EuRh<sub>2</sub>Si<sub>2</sub> in I4/mmm, #139 was studied in r2SCAN meta-GGA, where its elastic shear modulus equals 86.2 GPa and its Young modulus equals 209 GPa. Within r2SCAN meta-GGA, Ba<sub>2</sub>Rh<sub>3</sub>CuP<sub>4</sub> in C222, #21 is found to have a density of 6.48 g/cm³, an energy above the lowest-energy combination of other phases of 40 meV/atom, a cohesive energy E<sub>c</sub> of 4.73 eV per atom and a DOS at the Fermi level of 0.63 per eV per atom. Within r²SCAN+D4, Lu(OH)Cl<sub>2</sub> in P2<sub>1</sub>/m, #11 is found to have a ΔE<sub>f</sub> of -2.4 eV per atom. Within r²SCAN+U, NiCrF<sub>6</sub> in I4/m, #87 is found to have a net spin moment of 0.5 μ_B/atom. Within r2SCAN meta-GGA, VCrNi<sub>2</sub>Si<sub>2</sub> in P2<sub>1</sub>/m, #11 is found to have an elastic shear modulus of 105 GPa and a Young modulus of 263 GPa. BaMgSe<sub>2</sub> in R-3m, #166 was studied in r2SCAN meta-GGA, where its computed E<sub>gap</sub> equals 2.2 eV. Within r²SCAN+rVV10, Eu<sub>2</sub>VO<sub>4</sub> in I4/mmm, #139 is found to have a maximum on-site magnetic moment of 6.46 Bohr magnetons, a volume magnetization μ<sub>0M</sub> of 1.97 T, an absolute spin polarisation at the Fermi level of 100 % and a ferromagnetic stabilization energy relative to the lowest competing magnetic order of 6 meV per magnetic atom. Within PBEsol+DMFT at 600 K, paramagnetic, K<sub>3</sub>FeO<sub>3</sub> in C2/m, #12 is found to have a highest DMFT-calculated instantaneous local moment along the quantization axis of 4.66 Bohr magnetons, a largest long-lived local moment along one axis in paramagnetic DMFT of 4.6 Bohr magnetons and a paramagnetic bandgap E<sub>g</sub> calculated with DMFT of 3.4 eV. Within r²SCAN+U, CoFe<sub>2</sub>SnO<sub>6</sub> in R3, #146 is found to have a ΔE<sub>f</sub> of -1.7 eV per atom. Rb<sub>10</sub>Li<sub>4</sub>Fe<sub>5</sub>O<sub>20</sub> in Cmc2<sub>1</sub>, #36 was studied in r²SCAN+U, where its volume per atom equals 17 Å3/atom. MgPSe3 in R-3 was studied in r²SCAN+rVV10, where its net spin moment equals 0.0 μ_B/atom. TlZn4KSb4 in #26 was studied in r2SCAN meta-GGA, where its ΔE<sub>f</sub> equals -0.2 eV per atom.